Simulation summary

According to TASK, a neutral native I interstitial in AlRaO₆I in P312, #149 (calculated in a cell of 27 atoms) (remark: doubtful: the cell's symmetry or starting geometry may have kept it from a lower structure) has a net magnetic moment of the simulation cell (spin only) of 1 Bohr magnetons and a maximum spin magnetic moment on a single atom of 0.562 Bohr magnetons. At the r2SCAN level, a neutral vacancy on the Ag sublattice in AlCu₂Ag in P4mm, #99 (32 atoms per supercell, pure elements as reference) shows a defect formation energy of 0.98 eV. According to HSE06, TaZrHf₂Si₂ in Fmm2, #42 has a computed energy gap of 0.00 eV. At the PBEsol+DMFT level, Fe₂Cu₂Ba₃O₅Se₂ in Fmmm, #69 (remark: not the ground state) shows a largest persistent d-electron local moment in the paramagnet of 4.686 Bohr magnetons and a maximum instantaneous local moment of a d shell of 4.715 Bohr magnetons. According to PBEsol+SOC, the (100) surface of Nb2Fe in I4/mcm (6.0 Å film) has a net spin moment of 0.63 μ_B/atom. According to HISS, a sheet of 1T-NbTe2 in P-3m1 (1 layer) has a DOS near E_F (about ±0.2 eV) of 0.601 states/eV per atom. According to PBEsol, a (100)-oriented Mg₂BaSi₂ surface in I4/mmm, #139 (d_slab = 9.2 Å) has a γ_surf of 0.94 J/m^2. At the r2SCAN level, C at the N position in Y₂NO in R3̄m, #166 (1 out of 7) shows an a-axis length of 3.434 angstrom, a lattice parameter c of 16.85 angstrom, a mean dopant-site bond length (CN = 6) of 2.404 angstrom and a lattice volume change on a per-atom basis of 0.998 %. According to r2SCAN, a (0001)-oriented hexagonal BiK₃ surface in P6₃/mmc, #194 (d_slab = 5.4 Å) has an ionization potential of 2.32 eV. According to SevenNet-0 (machine-learned potential), Lu at the Y position (next to 6 Zn) in SnZnY in P6₃/mmc, #194 (1 out of 12) has a substitutional energy of 0.35 eV. At the HISS level, a (101̄1)-oriented AgPd₂Y₄ surface in R3̄m, #166 (d_slab = 8.4 Å) shows a DOS near E_F (about ±0.2 eV) of 0.695 states/eV per atom. According to HISS, the (010) surface of InAlSe2 in P-1 (15.1 Å film) has a computed E_g (direct) of 2.008 eV. According to BLYP, CrCs₂F₆ in Fm3̄m, #225 has a net spin moment of 0.22 μ_B/atom. At the r2SCAN level, AlPd₃Ni₄ in Fmmm, #69 shows a net spin moment of 0.36 μ_B/atom. According to PET-OMat-S (machine-learned potential), Hf at the Ta position in TaBa₃NaO₆ in R3̄c, #167 (1 out of 4) has a substitutional energy of 0.32 eV. According to r2SCAN, Ta at the Zr position in ZrSrTeO₆ in P312, #149 (1 out of 6) (remark: doubtful: the moment doesn't fit the electron count, so bands are partly filled on this k-mesh) has a net magnetic moment of the simulation cell (spin only) of 0.556 Bohr magnetons and a maximum spin magnetic moment on a single atom of 0.079 Bohr magnetons. At the rVV10 level, a neutral Zr-on-Te antisite (site 4 of 7) in HfZr3STe7 in P3m1 (48-atom cell, from the pure elements) shows a defect formation energy of 2.97 eV. According to PET-MAD-S 1.6 (machine-learned potential), K2N2Cl in C2/m has an incompressibility of 19 GPa. According to WC, the (001) surface of WPt8 in I4/mmm (5.8 Å film) has a work function of 5.30 eV. According to r2SCAN, a neutral vacancy on the Rh sublattice in RhIr₂Cr in P4/mmm, #123 (calculated in a cell of 32 atoms) has a DOS near E_F (about ±0.4 eV) of 0.884 states/eV per atom, a spin polarisation of the electronic states near the Fermi level of 25.13 % and a maximum spin magnetic moment on a single atom of 2.599 Bohr magnetons. According to HSEsol, Sn₅AlZr₁₀ in Amm2, #38 (long dopant–dopant distance) has a DOS near E_F (about ±0.4 eV) of 0.437 states/eV per atom. At the PET-OMat-S (machine-learned potential) level, Sr₂N₂Cl in C2/c, #15 shows a mean atomic volume of 20.5 Å³/atom. At the LDA level, Cu substituting for Ga in V2GaC in P63/mmc (1 in 8) shows a DOS near E_F (about ±0.4 eV) of 0.586 states/eV per atom. According to r2SCAN, PdLaSiGe in Amm2, #38 has a DOS near E_F (about ±0.4 eV) of 0.388 states/eV per atom and a ΔH_mix relative to LaPdGe₂ (Cmcm) and LaPdSi₂ (Cmcm) of 9.436 meV per atom. At the PBEsol+DMFT level, Ni at the Fe position (next to 8 Fe) in D03 GaFe₃ in Fm3̄m, #225 (1 out of 24) shows a largest persistent d-electron local moment in the paramagnet of 2.341 Bohr magnetons and a maximum instantaneous local moment of a d shell of 2.623 Bohr magnetons. At the TM level, Ti₁₄AgZn₁₃O₄₂ in R3, #146 shows a maximum spin magnetic moment on a single atom of 0.397 Bohr magnetons. At the r2SCAN level, Y substituting for Pd in TaPd in P4/nmm (1 in 16) shows a DOS near E_F (about ±0.4 eV) of 0.657 states/eV per atom. According to HSE06, a neutral vacancy on the Zr sublattice (site 1 of 2) in Zr₂Hf₃N₅ in Cm, #8 (30 atoms per supercell, pure elements as reference) (remark: doubtful: it includes the strain energy of another functional's geometry) has a defect formation energy of 3.12 eV. At the MS2 level, a neutral Ra vacancy in Ra2MgF6 in I4/mmm (45-atom cell, from the pure elements) (remark: doubtful: it includes the strain energy of another functional's geometry) shows a defect formation energy of 12.98 eV. At the LDA level, the (11-20) surface of CaNbB4 in P6/mmm (9.3 Å film) shows a work function of 3.76 eV. At the PBEsol level, Ni₂Zr₂Sc in P4/mbm, #127 shows an elastic stiffness constant C33 of 181.3 GPa, an elastic stiffness constant C44 of 42.32 GPa, a Hill-averaged Poisson ratio of 0.371, a longitudinal wave speed c_L in a polycrystal of 5.086 km s⁻¹, a polycrystalline transverse sound velocity of 2.304 km s⁻¹ and a Debye temperature from elastic constants of 299.7 K. According to HSE06, IrNi₃Zr₂ in R3̄m, #166 has a DOS near E_F (about ±0.4 eV) of 0.587 states/eV per atom.